{"formula": "cubic BAs", "sg": "#216", "case": "interstitial sodium atom (Na_i), defect charge of +1", "xc": "PBEsol (partly with r²SCAN force constants) + T-matrix", "remark": "not checked against measurements", "lowest resonance frequency in phonon scattering from the phase shifts, including broad resonances [THz]": 7.7}
{"formula": "aqueous etching reaction in which HF acts with HCl to split the Si–N bond of Si(NH2)(OH)2-N(SiH3)2 (a model cluster for Si3N4)", "case": "3 additional explicit water molecules, 1 M preassociated etchant, associative pathway", "xc": "r²SCAN-D4/SMD//B3LYP-D4", "remark": "this method missed its lab check", "free energy of the product complex with respect to the isolated reactants at 25 °C [kJ mol⁻¹]": -84.2}
{"formula": "bare Ir(111)", "case": "ordered monolayer of the thiol C6HF5S (R-SH → RS* + ½ H2, R = pentafluorophenyl), 3.93 molecules per nm², 2 per cell", "xc": "rev-vdW-DF2", "remark": "this kind of calculation missed its lab check; such changes were mostly too negative", "work function shift ΔΦ on coating [eV]": -0.33}
{"formula": "amorphous ternary oxide containing indium and gallium in a mole ratio of 3 to 1", "case": "O atom (bonded to 4 In; 3.56 Å from the defect) (the lower in shift of 2 such) at an O vacancy (charge 0; the missing O was bonded to 2 In and 1 Ga; nearest metals In at 1.9 Å, In at 2.1 Å, Ga at 2.1 Å, In at 3.4 Å and In at 3.5 Å)", "xc": "r2SCAN meta-GGA", "remark": "not checked against measurements; a learned potential made the glass; it may ionize in a larger cell; with the core hole its sign may differ", "initial-state O 1s core-level shift (CLS) from the mean O binding energy in the defect-free film [eV]": -0.35, "initial-state ΔBE(O 1s) vs. the same atom without the defect [eV]": -0.14}
{"formula": "(10-10) surface of α (corundum, R-3c) Ga2O3", "case": "in H2O at Δμ = -1.5 eV (reference: free H2O molecule at 0 K), lowest-γ termination found", "xc": "r²SCAN+rVV10", "remark": "not checked against measurements", "adsorbed water coverage [H2O per nm²]": 4.5}
{"formula": "GaSb", "case": "interstitial hydrogen atom (H_i), defect charge of +1", "xc": "r2SCAN meta-GGA", "Bader charge of one Ga atom 4.6 Å from the defect center [e]": 0.32}
{"formula": "gas-phase conversion of W(OH)2Cl4 to W(OH)3Cl3 via protonolysis by H2O with release of HCl", "xc": "ωB97M-V//ωB97X-D3(BJ)", "Eckart transmission coefficient for the highest-energy transition state at 100 °C": 1.3, "Eckart transmission coefficient for the highest-energy transition state at 200 °C": 1.2, "Eckart transmission coefficient for the highest-energy transition state at 300 °C": 1.1, "Eckart transmission coefficient for the highest-energy transition state at 400 °C": 1.1}
{"formula": "gas-phase protolysis Ru(EtCp)(dmpd) + HI → Ru(dmpd)I + EtCpH", "case": "EtCpH: 1-ethylcyclopentadiene, dmpd: 2,4-dimethylpentadienyl", "xc": "transition-state theory with Eckart tunneling on PBE0-D3(BJ)//ωB97X-D3(BJ)", "remark": "the same calculation in ωB97M-V missed its lab check on rates; a structure keeps a stray imaginary mode; a lower saddle may exist", "log₁₀[k_∞(100 °C)/(cm³ molec⁻¹ s⁻¹)]": -33.2, "log₁₀[k_∞(200 °C)/(cm³ molec⁻¹ s⁻¹)]": -29.0, "log₁₀[k_∞(300 °C)/(cm³ molec⁻¹ s⁻¹)]": -26.3, "log₁₀[k_∞(400 °C)/(cm³ molec⁻¹ s⁻¹)]": -24.3}
{"formula": "Ia-3 In2O3 with 4.8×10²⁰ S atoms/cm³ occupying 1.04% of the O positions", "case": "neutral dopants arranged periodically, fixed undoped r2SCAN cell, without spin-orbit interaction", "xc": "TASK on r²SCAN geometries", "remark": "the same calculation in HSE06 missed its lab check; other states lie between the host-like edges", "calculated change in the gap between the host-like VBM and CBM on doping [eV]": 0.046}
{"formula": "(110)-oriented Si with an otherwise H-saturated surface", "case": "reaction CH3* + H* → CH4(g) (recombinative desorption) at two top atoms that face each other across a trough (Si-CH3 and Ge-H), A_cell = 1.25 nm²", "xc": "HSE06-D3(BJ)//r²SCAN+rVV10 with a ωB97M-V cluster correction", "remark": "r2SCAN+rVV10 missed its lab check on barriers", "E_TS − E_IS (activation barrier from the start of the path) [eV]": 3.07}
{"formula": "unsupported 6-cation-layer (100) slab cleaved from ferroelectric o-ZrO2 (Pca21)", "case": "polar c axis, 1×2 surface cell (51 Å²), unpassivated, 1 Ba_Zr + 1 V_O per cell, Ba in the surface cation layer", "xc": "PBEsol on r²SCAN+rVV10 geometries", "remark": "not checked against measurements; the doped film is only metastable", "solution energy per Ba, taking up rock-salt BaO and giving off monoclinic ZrO2 [eV per Ba]": -1.210, "change in the vacuum level difference across the slab relative to the undoped slab (surface closer to the dopants minus surface farther away) [eV]": -1.67}
{"formula": "reaction of HF with Si(OH)2F–OSiH3 (model compound for SiO2) that cleaves the Si–O linkage in aqueous solution", "case": "microsolvated by 2 extra waters, 1 mol/L etchant, associative route", "xc": "PBE0-D3(BJ)/SMD//B3LYP-D4", "remark": "this method missed its lab check; the change with temperature is unreliable", "log10 k (Eyring, per bond, k in s⁻¹, 80 °C, 1 M etchant)": 4.1}
{"formula": "3C-SiC", "sg": "#216", "case": "boron–boron complex (B_C–B_Si), 3C polytype, charge -1, spin 1/2, about C3v symmetry, nucleus: Si with 4 C at 1.89 to 1.90 Å, 4.66 Å from the atom with the most spin, mean of 3 alike", "xc": "r²SCAN on HSE06 geometries", "Voronoi spin population of the atom [electrons]": 0.020}
{"formula": "In–As bond cleavage in In(OH)2(H2O)-AsH2 (InAs cluster model) by acetic acid in aqueous solution", "case": "pathway with the entering group first bound to the metal, at 1 M etchant with 3 more explicit waters", "xc": "LC-ωPBE-D3(BJ)/SMD//B3LYP-D4", "remark": "this method missed its lab check; the metal has fewer neighbors than in many solids, so may react far more easily than its film; the metal may hold too few waters; ωB97M-V's barriers on metals are below measured ones", "log10 k (Eyring, per bond, k in s⁻¹, 25 °C, 1 M etchant)": -2.1}
{"formula": "unsupported ML h-BN", "case": "one impact of a neutral 25 eV Cl atom, incident along the normal, on a line that passes 0.71 Å from B at the top and 0.73 Å from N at the top, slab at 0 K, at the moment of the greatest force on the projectile", "xc": "r²SCAN+rVV10 on r²SCAN geometries", "remark": "not checked against measurements; one trajectory, not a mean", "relative potential energy (reference: substrate at rest, projectile far from the surface) [eV]": 11.64}
{"formula": "sinoite (Si2N2O)", "case": "nickel incorporated on the silicon sublattice (Ni_Si), charge +1, spin 5/2, about C1 symmetry, nucleus: Ni with 1 O at 1.75 Å and 3 N at 1.85 to 1.89 Å, part of the defect and with the most spin", "xc": "DD-PBE0 on HSE06 geometries", "remark": "transition-metal guests' couplings missed their lab check; much of the isotropic part may be the PAW potential's error; the orbital term is left out, and may be large", "Fermi contact term for ⁶¹Ni [MHz]": 47.7}
{"formula": "hydroxylated monoclinic ZrO2(001) surface (7.5 bridging OH/nm²)", "case": "surface Zr atom (bonded to 6 O, and to N of the adsorbate; 1.1 Å below the adsorbate-free surface's top heavy atom) beside the adsorbed product of the step O-H* + Ta(NMe2)5 → O-Ta(NMe2)4* + HNMe2, 0.93 nm⁻² coverage", "xc": "HSE06 ΔSCF on r²SCAN+rVV10 geometries", "remark": "its lab check passed, but had no case like this; its calibration, in a metal, may not carry over; the product may have lower forms; less sure for a transition metal in a compound", "binding energy E_b of the zirconium 3d5/2 level with respect to the vacuum level of the surface without adsorbates (calibrated to one measured line) [eV]": 186.73}
{"formula": "reaction Si2Cl6* → 2 SiCl3* on Si-terminated C54-TiSi2(111) precovered with 5.1 I per nm²", "case": "slab cell with a surface area of 1.36 nm²", "xc": "harmonic transition-state theory on rev-vdW-DF2", "remark": "this method missed its lab check on clean surfaces' barriers; the surface itself rearranges; the barrier may be too low, as DFT didn't follow the whole path; may be too fast, as any rise to the separated fragments isn't counted", "log10(k_1/s⁻¹), forward step, T = 200 °C": -9.5, "log10(k_1/s⁻¹), forward step, T = 300 °C": -5.5, "log10(k_1/s⁻¹), forward step, T = 400 °C": -2.8, "log10 of the unblocked reaction probability per gas-surface encounter at 300 °C (no blocking by the layer)": -18.6}
{"formula": "zinc-blende CdTe", "sg": "F-43m", "case": "Sc on Cd's site, charge +1, atom: Cd with 4 Te at 2.82 to 2.90 Å, 4.7 Å from the defect", "xc": "PBEsol ΔSCF on r²SCAN geometries", "remark": "such values missed their lab check, which had only other elements", "Cd 3d core-level shift relative to the perfect crystal [eV]": 0.27}
{"formula": "encounter complex of Nb(CH3)3Cl2 and SiF2 preceding the gas-phase insertion that yields Nb(SiClF2)(CH3)3Cl", "case": "singlet state", "xc": "ωB97X-D3(BJ)", "distance between the Nb and Cl atoms whose bond is broken in the reaction [Å]": 2.39, "Mayer bond order for the niobium–chlorine bond that undergoes cleavage in the reaction": 0.93, "Nb–Si separation for the bond created by the reaction [Å]": 3.89, "Mayer bond index of the Nb-Si bond that the reaction creates": 0.05, "Si–Cl separation for the bond created by the reaction [Å]": 2.78, "Mayer bond index of the Si-Cl bond that the reaction creates": 0.24}
{"formula": "thermal ALD of NiAl on Al/Ni-terminated NiAl(110) from Ni(dmap)2, then AlH(CH3)2", "case": "doses: 10 Pa for 2 s then 100 Pa for 10 s, with 5 s purges, dmap: 1-dimethylamino-2-propoxide", "xc": "a mean-field microkinetic model on rev-vdW-DF2 (worse than guessing on published processes)", "remark": "this model missed its lab check; growth from the precursor alone may be false; the model has no sink for the precursor's carbon, so any that stays limits growth; saturation is unsure, as dense layers rebuild the surface; unlimited, CVD-like growth from an endless supply of gas, off the film's composition, with solid C favoured", "net growth per cycle (GPC) of Al at 200 °C [atoms/nm²]": 0.078, "net growth per cycle (GPC) of Ni at 200 °C [atoms/nm²]": 0.81}
{"formula": "Aurivillius-phase SrBi2Ta2O9", "sg": "#36", "case": "copper incorporated on the bismuth sublattice (Cu_Bi), under the most favourable growth conditions for the dopant, Δμ_Cu = -0.47 eV and Δμ_Bi = -1.73 eV relative to the elemental phases", "xc": "r²SCAN with HSE06 band edges", "remark": "not checked against measurements", "E_form at the VBM (q = +3) [eV]": -1.17, "E_form at the VBM (q = +2) [eV]": -0.21, "E_form at the VBM (q = +1) [eV]": 1.38, "E_form at the VBM (q = 0) [eV]": 1.49, "E_form at the VBM (q = -1) [eV]": 3.10, "E_form at the VBM (q = -2) [eV]": 6.36}
{"formula": "α-cristobalite SiO2(101) with 4.9 NH2 per 100 Å²", "case": "etch step (*O)3SiF + HF(g) → (*O)2SiF2 + *OH (HF breaking the Si-O back bond, with a neighbouring group of the surface as the proton's relay), A_cell = 1.63 nm²", "xc": "transition-state theory on HSE06-D3(BJ)//r²SCAN+rVV10 with a ωB97M-V cluster correction", "remark": "r2SCAN+rVV10 missed its lab check on barriers; the surface is metastable, as it has a lower form", "log₁₀[r(1 Torr, 25 °C)/s⁻¹] for reaction from the gas phase (r per free site)": -8.2, "log₁₀[r(1 Torr, 250 °C)/s⁻¹] for reaction from the gas phase (r per free site)": -3.8, "log₁₀[r(1 Torr, 600 °C)/s⁻¹] for reaction from the gas phase (r per free site)": -1.4, "log₁₀ of the surface reaction rate constant k (s⁻¹) from the adsorbed state at 25 °C": -8.1, "log₁₀ of the surface reaction rate constant k (s⁻¹) from the adsorbed state at 250 °C": 0.6, "log₁₀ of the surface reaction rate constant k (s⁻¹) from the adsorbed state at 600 °C": 5.3}
{"formula": "monoclinic HfO2", "sg": "#14", "case": "arsenic incorporated on the oxygen sublattice (As_O), O site with CN = 3, charge q = +1, As off-site after optimization, akin to a close interstitial–vacancy pair, carrier scattering excluded, defect conc. 1E20/cm³, unit cell with a < b < c", "xc": "HSE06 (partly with r²SCAN force constants) + T-matrix and Boltzmann transport", "remark": "the same calculation in r2SCAN missed its lab check on dopants that give free carriers; the defect's scattering is probably a little low; the host's anharmonic force constants fit less well than usual", "lattice thermal conductivity κ_lat in the [100] direction at 300 K [W/mK]": 9.72, "κ_L along b at 300 K [W/mK]": 9.91, "lattice thermal conductivity perpendicular to the ab plane at 300 K [W/mK]": 8.46}